1. trigonal Y-Nb-Fe compound YNb3Fe8 [P3m1, trigonal], neutral N_i center, 36-atom cell: HSE06 total spin moment per cell 52.48 μB, maximum site-projected spin moment 2.979 μB
2. rhombohedral In3GaP4 (indium gallium phosphide) [R3m, rhombohedral], Pb_In center (site 2 of 6), 1 in 18: HSE06 (remark: doubtful) total spin moment per cell 0.500 μB, maximum site-projected spin moment 0.062 μB
3. orthorhombic Rb2PbTe2 (rubidium lead telluride) [Ibam, orthorhombic], In_Pb center, 1 in 6: PBEsol total spin moment per cell 0.998 μB, maximum site-projected spin moment 0.199 μB
4. TiCoNiZn [F-43m], Pd substituting for Co, 1 in 8: MVS (remark: doubtful) total spin moment per cell 7.824 μB, maximum site-projected spin moment 1.059 μB
5. tetragonal Cu4TiTe4 (copper titanium telluride) [I-42m, tetragonal], neutral V_Ti center, 36-atom cell: r²SCAN+D3(BJ) (remark: doubtful: the moment doesn't fit the electron count, so bands are partly filled on this k-mesh) total spin moment per cell 0.815 μB, maximum site-projected spin moment 0.079 μB
6. tetragonal Ru-Rh-Co compound RuRh2Co [P4/mmm, tetragonal], neutral Rh_Ru center, 32-atom cell: r2SCAN (remark: doubtful) total spin moment per cell 20.43 μB
7. cubic Li-Zr-Ni-In compound LiZrNiIn [F-43m, cubic], Cu_Ni center, 1 in 8: r2SCAN (remark: doubtful) total spin moment per cell 0.333 μB, maximum site-projected spin moment 0.042 μB
8. trigonal Ca2Cl2Te [P-3m1, trigonal], Sb_Te center, 1 in 6: rVV10 (remark: doubtful: the moment doesn't fit the electron count, so bands are partly filled on this k-mesh) total spin moment per cell 0.556 μB, maximum site-projected spin moment 0.123 μB